At the transition-state theory on HSE06-D3(BJ)//r2SCAN+rVV10 with a ωB97M-V cluster correction level, the reaction O-H* + SiH2I2 → O-SiHI2* + H2 (first ligand exchange) on amorphous SiO₂ surface with 4.1 OH groups per square nanometer (1.45 nm² supercell) (remark: r2SCAN+rVV10 missed its lab check on barriers; a lower path may exist; one patch of a glass that a learned potential made) shows a log10 of the reaction rate per free site (s⁻¹) from the gas phase at 1 Torr and 100 °C of -9.2, a log10 of the reaction rate per free site (s⁻¹) from the gas phase at 1 Torr and 200 °C of -7.4, a log10 of the reaction rate per free site (s⁻¹) from the gas phase at 1 Torr and 300 °C of -6.2, a log10 of the reaction rate per free site (s⁻¹) from the gas phase at 1 Torr and 400 °C of -5.3, a log10(kf/s⁻¹) at 100 °C starting from the adsorbed pre-reaction complex of -9.1 and a log10(kf/s⁻¹) at 200 °C starting from the adsorbed pre-reaction complex of -4.8.
According to transition-state theory on HSE06-D3(BJ)//r2SCAN+rVV10 with a ωB97M-V cluster correction, the reaction SiH3(g) + Cl* → SiH3Cl(g) (abstraction by a radical) at a surface Si atom on Si(111) covered with adsorbed chlorine (1.15 nm² supercell) (remark: r2SCAN+rVV10 missed its lab check on barriers; a barrierless path may exist) has a log10 of the reaction rate per free site (s⁻¹) from the gas phase at 1 Torr and 400 °C of 2.7, a log10 of the reaction rate per free site (s⁻¹) from the gas phase at 1 Torr and 600 °C of 3.1, a log10 of the reaction rate per free site (s⁻¹) from the gas phase at 1 Torr and 800 °C of 3.4 and a log10 of the reaction rate per free site (s⁻¹) from the gas phase at 1 Torr and 1000 °C of 3.6.
At the transition-state theory on ωB97M-V//r2SCAN+rVV10 with a CCSD(T) cluster correction level, the reaction GaCl3(g) + H* → GaCl2* + HCl(g) (exchange with a surface group; the two bonds swap partners) at a surface Ge atom next to Ge on Si(001) surface with a 2×1 surface unit cell and H termination (2.36 nm² surface cell) (remark: not checked against measurements) shows a log10 of the reaction rate per free site in s⁻¹ from the gas at 1 Torr and 400 °C of -2.5, a log10 of the reaction rate per free site in s⁻¹ from the gas at 1 Torr and 600 °C of -1.4, a log10 of the reaction rate per free site in s⁻¹ from the gas at 1 Torr and 800 °C of -0.6, a log10 of the reaction rate per free site in s⁻¹ from the gas at 1 Torr and 1000 °C of 0.0, a lg(k/s⁻¹), adsorbed state → TS, at 400 °C of 3.8 and a lg(k/s⁻¹), adsorbed state → TS, at 600 °C of 6.0.
According to transition-state theory on rev-vdW-DF2//r2SCAN+rVV10, the reaction N-H* + SiH3(NSi2H6) → N-SiH2(NSi2H6)* + H2 (first ligand exchange) on β-Si₃N₄(0001) surface with 6.0 NH₂/nm² and 6.0 NH/nm² (1.50 nm² surface cell) (remark: r2SCAN+rVV10 missed its lab check on barriers) has a log10 of the reaction rate per free site in s⁻¹ from the gas at 1 Torr and 100 °C of -10.9, a log10 of the reaction rate per free site in s⁻¹ from the gas at 1 Torr and 200 °C of -8.9, a log10 of the reaction rate per free site in s⁻¹ from the gas at 1 Torr and 300 °C of -7.5, a log10 of the reaction rate per free site in s⁻¹ from the gas at 1 Torr and 400 °C of -6.6, a lg(k/s⁻¹), adsorbed state → TS, at 100 °C of -3.4 and a lg(k/s⁻¹), adsorbed state → TS, at 200 °C of -0.4.